Formula, Case, Functional, Remark, Minimum harmonic wavenumber among the band's modes [cm^-1], Harmonic vibrational frequency of the band's highest mode [cm^-1], Harmonic vibrational wavenumber for light polarised along the surface normal [cm^-1], Harmonic frequency ω as probed by a surface-parallel IR field [cm^-1]
α-cristobalite SiO2(101) with 2.4 trimethylsilyl-capped oxygen atoms and 2.4 OH groups per nm², "band of the antisymmetric C-H stretch of CH3 bonded to Si (6 modes per cell) at the reacting site before the step O-H* + HfCl4 → O-HfCl3* + HCl, supercell cross-section 1.6 nm²", r2SCAN+rVV10, such values missed their lab check in r2SCAN+rVV10; one of several forms of this termination, 3094, 3121, 3100, 3110